According to harmonic transition-state theory on optB88-vdW//rev-vdW-DF2, the reaction N2H4* → 2 NH2* on Mo(110) precovered with 1.8 CH2CHCHCH2 per nm² (1.12 nm² cell) (remark: the same calculation in rev-vdW-DF2 missed its lab check on clean surfaces' barriers; the layer has a lower arrangement that the search missed; any barrier to entering the layer is left out) has a log10 γ (reaction probability per gas-phase collision with the surface, no blocking by the layer, 300 °C) of 0.0.
At the harmonic transition-state theory on optB88-vdW//rev-vdW-DF2 level, the reaction Rh(C2H4)2(acac)* → Rh(C2H4)(acac)* + C2H4* on Rh(211) precovered with 7.9 O per nm² (1.78 nm² cell, acac: acetylacetonate) (remark: the same calculation in rev-vdW-DF2 missed its lab check on clean surfaces' barriers; the surface itself rearranges; any barrier to entering the layer is left out; DFT didn't follow the whole path; may be too fast, as any rise to the separated fragments isn't counted) shows a log10 γ (reaction probability per gas-phase collision with the surface, no blocking by the layer, 300 °C) of -0.2.
At the harmonic transition-state theory on rev-vdW-DF2 level, the reaction Ru(chd)(cymene)* → Ru(chd)(cyclo[C(CH(CH$_{2}$)(CH$_{3}$))CHCHC(CH$_{3}$)CHCH])* + H* on ruthenium(10$\bar{1}$5) covered beforehand with 5.9 CO per nm² (1.69 nm² cell, chd: 1,3-cyclohexadiene, cymene: p-cymene) (remark: this method missed its lab check on clean surfaces' barriers; any barrier to entering the layer is left out; may be too fast, as any rise to the separated fragments isn't counted) shows a log10 γ (reaction probability per gas-phase collision with the surface, no blocking by the layer, 300 °C) of 0.0.
At the harmonic transition-state theory on rev-vdW-DF2 level, the reaction HCOOH* → COOH* + H* on Ir(211) precovered with 12.8 F per nm² (1.09 nm² cell) (remark: this method missed its lab check on clean surfaces' barriers; the layer rearranges into a higher form than its reference, and a lower one may exist; any barrier to entering the layer is left out) shows a log10 γ (reaction probability per gas-phase collision with the surface, no blocking by the layer, 300 °C) of -6.0.